Computed values

1. Pt12MnCr3 (space group P4/mmm): r²SCAN mean Bader basin volume (Cr) 9.4 Å³, mean Bader basin volume (Mn) 9.6 Å³, mean Bader basin volume (Pt) 16.7 Å³
2. IrRu4Zr5 (space group P4/mmm): r²SCAN mean Bader basin volume (Zr) 13.0 Å³, mean Bader basin volume (Ru) 21.6 Å³, mean Bader basin volume (Ir) 22.9 Å³
3. Pd5AuSe8 (space group F-43m): r²SCAN mean Bader basin volume (Pd) 17.3 Å³, mean Bader basin volume (Au) 26.4 Å³, mean Bader basin volume (Se) 23.4 Å³
4. AgPd2Ca4 (space group Cm): r²SCAN mean Bader basin volume (Ca) 17.4 Å³, mean Bader basin volume (Pd) 40.0 Å³, mean Bader basin volume (Ag) 42.4 Å³
5. Hf2PtCu3 (space group P4mm): r²SCAN mean Bader basin volume (Hf) 13.4 Å³, mean Bader basin volume (Pt) 21.2 Å³, mean Bader basin volume (Cu) 15.1 Å³
6. Rh4NdB4 (space group P42/nmc): r²SCAN mean Bader basin volume (Nd) 16.3 Å³, mean Bader basin volume (Rh) 14.8 Å³, mean Bader basin volume (B) 7.9 Å³
7. Bi3InAg4Sr2 (space group P-4m2): r2SCAN+rVV10 mean Bader basin volume (Sr) 21.5 Å³, mean Bader basin volume (Ag) 24.5 Å³, mean Bader basin volume (In) 26.7 Å³, mean Bader basin volume (Bi) 33.7 Å³
8. SnPt5Ge (space group P4/mmm): r²SCAN mean Bader basin volume (Pt) 18.0 Å³, mean Bader basin volume (Sn) 13.5 Å³, mean Bader basin volume (Ge) 10.9 Å³
9. ZrPd5Al (space group P4/mmm): r²SCAN mean Bader basin volume (Zr) 12.5 Å³, mean Bader basin volume (Pd) 18.8 Å³, mean Bader basin volume (Al) 5.7 Å³
10. PbBa3Cl4F4 (space group P4mm): r²SCAN mean Bader basin volume (Ba) 24.0 Å³, mean Bader basin volume (Pb) 22.1 Å³, mean Bader basin volume (Cl) 30.5 Å³, mean Bader basin volume (F) 13.9 Å³
11. Ni9Fe2Mo (space group P4/mmm): r²SCAN mean Bader basin volume (Mo) 12.7 Å³, mean Bader basin volume (Fe) 10.2 Å³, mean Bader basin volume (Ni) 11.1 Å³
12. ZrTiCo2Ir2Zn2 (space group P-4m2): r²SCAN mean Bader basin volume (Zr) 12.1 Å³, mean Bader basin volume (Ti) 9.0 Å³, mean Bader basin volume (Co) 13.2 Å³, mean Bader basin volume (Ir) 21.3 Å³, mean Bader basin volume (Zn) 11.5 Å³